Simulation summary

Compound & Theory & Remark & Result \\
\hline
TiS–Ge(111) interface & r2SCAN with HSE06 band edges & this method failed its lab check & Schottky barrier Φ$_{n}$ 0.52 eV; Schottky barrier Φ$_{p}$ 0.13 eV \\
rutile IrO$_{2}$(100)/monoclinic AlGa$_{3}$N$_{4}$(010) [wurtzite (11-20)] contact & r2SCAN+rVV10 with HSE06 band edges & this method failed a lab check: a barrier's change between two metals on one substrate & Schottky barrier Φ$_{n}$ 1.96 eV; Schottky barrier Φ$_{p}$ 1.77 eV \\
tetragonal AlGaAs$_{2}$(001) [zincblende (100)]/chalcopyrite MgGeP$_{2}$(001) & r2SCAN+rVV10 & not checked against measurements & valence band offset (AlGaAs$_{2}$ relative to MgGeP$_{2}$) 0.38 eV; conduction band offset (AlGaAs$_{2}$ relative to MgGeP$_{2}$) 0.07 eV \\
Fm-3m ScS(100) on Cmcm La3TaO7(001) & r2SCAN+rVV10 & - & minimum distance across the interface d$_{min}$ 2.00 Å; interfacial dipole 0.41 eV \\